{"compound": "Ag1 Cu3 Zn1", "space_group": "C2/c, monoclinic", "method": "DFT (PBEsol)", "lowest zone-center optical phonon frequency (negative if imaginary) [cm-1]": 58.23}
{"compound": "C6H8N2O2", "space_group": "P21/c, monoclinic", "method": "rVV10", "lowest zone-center optical phonon frequency (negative if imaginary) [cm-1]": 48.20}
{"compound": "ZrRuCoAl", "space_group": "F-43m", "method": "r2SCAN meta-GGA", "lowest zone-center optical phonon frequency (negative if imaginary) [cm-1]": 224.6}
{"compound": "Ga4 N1 P2 Sb1", "space_group": "Pmm2, orthorhombic", "method": "PET-MAD-S 1.6 (machine-learned potential)", "lowest zone-center optical phonon frequency (negative if imaginary) [cm-1]": 56.06}
{"compound": "tetragonal CHN", "system": "at a pressure of 0.5 GPa", "method": "rVV10", "lowest zone-center optical phonon frequency (negative if imaginary) [cm-1]": 234.2}
{"compound": "Co1 Ta3", "space_group": "Cmcm, orthorhombic", "method": "PET-OMat-S (machine-learned potential)", "lowest zone-center optical phonon frequency (negative if imaginary) [cm-1]": 56.13}
{"compound": "Ba2PtIrSb2", "space_group": "P-6m2", "method": "MACE-MPA-0 (machine-learned potential)", "lowest zone-center optical phonon frequency (negative if imaginary) [cm-1]": 26.37}
{"compound": "Mn2FeIr2CoGa2", "space_group": "P-4m2", "method": "DFT (PBEsol)", "lowest zone-center optical phonon frequency (negative if imaginary) [cm-1]": 77.03}